| Compound | Method | Remark | Result |
|---|---|---|---|
| Zn/Hf(0001) (single adatom, B step, triangular microfacet) | RPBE | the same calculation in r2SCAN+rVV10 missed its lab check on barriers; the program warned about an electronic state | diffusion barrier for hopping along the lower step edge 0.406 eV; step-descent barrier by hopping, from the upper step edge 0.529 eV; excess energy of the hop-down transition state over the terrace-hop transition state 0.379 eV |
| isolated Cr adatom at a close-packed step edge of Pt(100) | GGA-PBEsol | the same calculation in r2SCAN+rVV10 missed its lab check on barriers | diffusion barrier for hopping along the lower step edge 0.750 eV; step-descent barrier by hopping, from the upper step edge 1.172 eV; exchange barrier for interlayer transport down the step, measured from the upper-edge site 0.524 eV |
| Au/Ru(0001) (single adatom, B step, triangular microfacet) | r2SCAN+rVV10 | this method missed its lab check on barriers; the slab's magnetism may be an artefact | diffusion barrier for hopping along the lower step edge 0.489 eV |
| single Al adatom at a B-type step on Al(111) with Co in every other edge site | r2SCAN+rVV10 | this method missed its lab check on barriers; the adatom is metastable, as it's lower once it enters or rearranges the surface; the adatom is partly embedded, or the surface buckles under it; the slab's magnetism may be an artefact; the clean slab's structure differs between functionals; the added element's arrangement is assumed | diffusion barrier for hopping along the lower step edge 0.912 eV |
| lone Sn adatom at a square-microfaceted A step on Zn(0001) | RPBE | the same calculation in r2SCAN+rVV10 missed its lab check on barriers | diffusion barrier for hopping along the lower step edge 0.250 eV; step-descent barrier by hopping, from the upper step edge 0.083 eV; exchange barrier for interlayer transport down the step, measured from the upper-edge site 0.000 eV |